- monoclinic AgCuSnTe₃ [No. 11]: hybrid DFT (HSE06) calculated band gap in the presence of spin-orbit coupling 0.00 eV
- U2PN2 [P-3m1]: DFT (r2SCAN) calculated band gap in the presence of spin-orbit coupling 0.00 eV